Formula; Symmetry; Case; Theory; Remark; Result
Pca2₁ HfO2 with 6.25% Sc on cation sites, compensated by vacancies on 1.56% of O sites; -; (001) film at +1% biaxial strain, one quasi-random Hf30Sc2O63 cell, lowest unconstrained path found for polarization reversal in 32 formula units; r2SCAN+rVV10; -; "volume per cation site (TS) 33.66 Å3; calculated band gap (at the transition state) 4.17 eV"
bare (111) surface of cubic bixbyite Y2O3; -; "surface O atom (bonded to H and 3 Y; 0.2 Å above the adsorbate-free surface's top heavy atom) beside reacted EtSH (split into C2H5S (on Y) and H (on O)), coverage 0.52 per nm²"; r2SCAN+rVV10; other products may be lower; "O-H bond distance 0.96 Å; distance from O to its nearest bonded Y neighbour 2.38 Å; largest bond length d(O–Y) 2.43 Å"
amorphous In-Zn oxide (In:Zn = 1:5); -; "Zn atom (bonded to 4 O; 3.09 Å from the defect) at an O vacancy holding two H (charge 0; as two H on metals; the missing O was bonded to 4 Zn; nearest metals Zn at 1.7 Å, Zn at 2.0 Å, Zn at 2.1 Å, Zn at 2.6 Å and In at 3.1 Å)"; LAK on r2SCAN geometries; "such values missed their lab check; a learned potential made the glass"; C_Q(⁶⁷Zn) 18.4 MHz
anatase (titania); -; Mg_Ti defect, net spin 1 μB at charge +1 and 0 μB at charge 0; HSE06; "the same atoms are lower as another defect; the host also self-traps holes; such energies were too low in their lab check"; vertical optical ionization energy, hole to the valence band, initial charge state +1 2.39 eV
hydroxylated hexagonal La2O3(0001), with 10.0 OH per nm²; -; "surface O atom (bonded to H and 2 La, and to Hf of the adsorbate; 0.1 Å below the adsorbate-free surface's top heavy atom) beside the adsorbed product of the step O-Hf(C5H5)(NMe2)2* + H2O → O-Hf(C5H5)(NMe2)(OH)* + HNMe2 (earlier: HfCp(NMe2)3 binds at O-H and loses NMe2 as HNMe2), coverage 0.83 per nm²"; r2SCAN on r2SCAN+rVV10 geometries; "one of several forms of this termination; the surface is metastable, as it has a lower form; the product may have lower forms"; ground-state partial charge on O from Bader analysis -1.36 e
SiH3SiHSiH3 adsorbed on Si-terminated PtSi(011) (axes b < a < c) precovered with 5.1 F per nm²; -; 1.58 nm² cell; r2SCAN+rVV10//rev-vdW-DF2; the same calculation in rev-vdW-DF2 missed its lab check on clean surfaces; "reaction energy of formation from gaseous SiH4 and gaseous H2 -0.50 eV; shift in adsorption energy vs. the clean surface (positive if weaker) 0.78 eV"
amorphous Ga-Zn mixed oxide with a molar Ga-to-Zn ratio of 2:1; -; "Ga atom (with a share of the trapped electrons; neighbours O at 1.88, 1.98 and 2.03 Å; nearest metal Ga at 2.43 Å; 1.42 Å from the defect) at an O vacancy (charge 0; the missing O was bonded to 2 Ga and 1 Zn; nearest metals Ga at 1.4 Å, Ga at 1.7 Å, Zn at 2.3 Å, Ga at 3.1 Å and Ga at 3.1 Å)"; r2SCAN; "not checked against measurements; a learned potential made the glass; with the core hole its sign may differ"; "initial-state chemical shift of the Ga 1s binding energy from its mean in the defect-free film 0.41 eV; ΔE_B(Ga 1s, initial state) with respect to the same site in the defect-free cell 0.29 eV"
4H-SiC; P63mc; vanadium (V, which isn't a vacancy) on Si's site next to interstitial F, 4H polytype, charge -2, spin 1, on the hexagonal site of Si, about Cs symmetry, nucleus: V with 1 F at 1.92 Å and 4 C at 2.03 to 2.09 Å, part of the defect and with the most spin; HSE06; not checked against measurements; "C_Q(⁵¹V) 9.32 MHz; asymmetry of the EFG tensor 0.00"
pre-reaction adduct of ZnCl2 and (CH3)3CNH2 on the gas-phase protolysis path yielding Zn((CH3)3CNH)Cl + HCl; -; singlet; ωB97X-D3(BJ); -; "d(Zn–Cl) for the bond broken by the reaction 2.16 Å; MBO(Zn–Cl) for the bond broken during the reaction 0.98; d(H–N) for the bond broken by the reaction 1.02 Å; MBO(H–N) for the bond broken during the reaction 0.95; Zn–N separation for the bond created by the reaction 2.09 Å; Mayer bond order (MBO) of the Zn–N bond created during the reaction 0.45"
AlHF2* → AlF2* + H* on Al/Ru-terminated RuAl(110); -; -; RPBE//rev-vdW-DF2; this method puts whole depositions too far uphill; ΔE_rxn (species adsorbed separately) 0.17 eV
H-covered AlN(0001); -; neutral As atom on N's site, H on three top atoms in four, 1.00 nm² cell; r2SCAN+rVV10; "this method missed its lab check; includes a rearrangement of the surface"; "segregation energy from the sixth atomic layer to the second atomic layer (negative if favourable) -3.06 eV; segregation energy from the sixth atomic layer to the fourth atomic layer (negative if favourable) -0.61 eV"
initially bare GaAs(110), then modified (added Cl: 3.0 per nm²); -; recoil ejection of GaCl from the surface, kick along the outward normal to the group GaCl as a whole with ligands that it shared with its neighbours, which has 3 Ga-As and 1 Cl-Ga bonds to the surface and whose Ga lies 1.91 Å below the highest atom, 1.35 nm² cell at 0 K, one trajectory after a recoil of 5.882 eV; r2SCAN molecular dynamics; -; "F_restoring on GaCl at t = 16.54 fs 3.21 eV/Å; F_restoring on GaCl at t = 35.43 fs 2.91 eV/Å; F_restoring on GaCl at t = 59.98 fs 1.91 eV/Å; F_restoring on GaCl at t = 88.41 fs 1.30 eV/Å; F_restoring on GaCl at t = 125.55 fs 0.81 eV/Å; F_restoring on GaCl at t = 172.67 fs 0.38 eV/Å"
hexagonal gallium(III) nitride; -; (H_i–N_i) defect complex, net spin 0 μB at charge +2 and 1 μB at charge +1; r2SCAN; "the pair isn't bound at some charges; one charge would lose its carrier to a band; this method missed its lab check"; "(+2/+1) defect level above the top of the valence band -0.37 eV; (+2/+1) defect level below the bottom of the conduction band 2.74 eV"
tetragonal Hf0.5Zr0.5O2 in P42/nmc with Ga at 3.12% and Sc at 3.12% of the cation sites and O vacancies at 1.56% of the O sites for charge neutrality; -; stress-free, one quasi-random Hf15Zr15GaScO63 cell; r2SCAN; "not checked against measurements; the tetragonal cell is distorted, and is tetragonal only on average"; orientationally averaged ε_∞ 4.84
fluorinated wurtzite ZnO(10-10) with 11.9 F/nm²; -; ligand transfer F* + SiF3Cl → Cl* + SiF4, which hands Cl to a top Zn atom (originally bonded to 4 F and 1 O), 1.34 nm² cell; rev-vdW-DF2//r2SCAN+rVV10; "not checked against measurements; other bonds change too; the surface is metastable, as it has a lower form"; reaction energy from the separated reactants to the adsorbed products, before desorption -0.60 eV
gaseous NbOCl; -; name: chlorooxoniobium; binary-encounter-Bethe (BEB) theory on G0W0 levels//ωB97X-D3(BJ); not checked against measurements; "electron-impact TICS at 50 eV 10.2 Å²; electron-impact TICS at 70 eV 10.6 Å²; electron-impact TICS at 100 eV 10.3 Å²; electron-impact TICS at 200 eV 8.17 Å²; electron-impact TICS at 500 eV 4.81 Å²; electron-impact TICS at 1000 eV 2.92 Å²"
monoclinic zirconium dioxide; -; (Ca_Zr–N_O) defect complex, charge +2, spin 1/2, on the O site with 3 Zr at a mean 2.09 Å, about C1 symmetry, nucleus: Zr with 7 O at 2.03 to 2.27 Å and 1 N at 2.58 Å, 2.58 Å from the atom with the most spin; PBEsol on HSE06 geometries; the isotropic part lacks core polarization; anisotropic component (A∥ − A_iso)/2 of the ⁹¹Zr hyperfine tensor -1.45 MHz
silicon-I; -; (Se_Si–F_i) defect complex, net spin 0 μB at charge +1 and 1 μB at charge 0; HSE06; "it has rearranged away from the named sites; depends on the cell's size"; "mass-weighted lattice relaxation ΔQ between the +1 and 0 charge states 0.59 amu^½ Å; ΔR_max between charge states +1 and 0 0.09 Å"
α-cristobalite SiO2(101) with 4.9 single silanols per nm²; -; reaction O-H* + Si(OMe)4 → O-Si(OMe)3* + MeOH (first ligand exchange), 1.63 nm² cell; transition-state theory on HSE06-D3(BJ)//r2SCAN+rVV10 with a ωB97M-V cluster correction; "r2SCAN+rVV10 missed its lab check on barriers; a higher saddle may lie on the way"; "log10(k_f/s⁻¹) at 100 °C starting from the adsorbed pre-reaction complex -3.4; log10(k_f/s⁻¹) at 200 °C starting from the adsorbed pre-reaction complex -0.2; log10(k_f/s⁻¹) at 300 °C starting from the adsorbed pre-reaction complex 1.8; log10(k_f/s⁻¹) at 400 °C starting from the adsorbed pre-reaction complex 3.3"
reaction RhCp(CO)2* → RhCp(CO)* + CO* on Rh(100); -; -; harmonic transition-state theory on optB88-vdW//rev-vdW-DF2; "the same calculation in rev-vdW-DF2 missed its lab check on barriers; a ligand is bound by another atom than usual; an adsorbate's ring lies on the surface, and has nearly left its metal"; log10(k_rev/s⁻¹) at 300 °C, per site at unit coverages 8.3
interstitial O near the interface of SiO2 on Si0.5Ge0.5(001) strained to Si; -; 3.7 Å into the amorphous SiO2 from interface 2, bonded to 1 O + 1 Si at charge 0, bonded to 2 Si at charge -2; r2SCAN; "one site in one model; shallow levels aren't counted; its depth differs with its charge"; charge state stable throughout the band gap of Si0.5Ge0.5 -2 e
pristine m-HfO2(-111); -; ordered monolayer of the carboxylic acid C12H25NO2 (R-COOH → RCOO* + H*, R = 11-aminoundecyl, H* on a surface anion), 2.29 molecules per nm², 1 per cell; rev-vdW-DF2; "this kind of calculation missed its lab check; such tilts were far too large"; inclination of the molecular tails to the surface normal 67 deg
amorphous In-Ga oxide (In:Ga = 3:1); -; "In atom (bonded to 5 O; 3.11 Å from the defect) at interstitial H (charge -1; as H on metal; nearest metals Ga at 1.6 Å, In at 2.4 Å, In at 3.1 Å, In at 3.3 Å and Ga at 3.6 Å)"; r2SCAN; "not checked against measurements; a learned potential made the glass; usually not the lowest form at this charge; includes a lasting rearrangement of the glass; without the cell's charged background, about 0.2 eV higher per unit of positive charge; with the core hole its sign may differ"; "initial-state chemical shift of the In 1s binding energy from its mean in the defect-free film 0.14 eV; ΔE_B(In 1s, initial state) with respect to the same site in the defect-free cell -0.27 eV"
the reaction Mo(CO)6* + O* → Mo(CO)5* + CO2* on Mo(321) precovered with 10.8 O per nm²; -; 1.67 nm² cell; r2SCAN+rVV10//rev-vdW-DF2; "the same calculation in rev-vdW-DF2 missed its lab check on clean surfaces' barriers; an adsorbed state may be short-lived; the barrier may be too high, as the path starts above the reactants' lowest state"; ΔE‡ from the separately adsorbed reactants 3.36 eV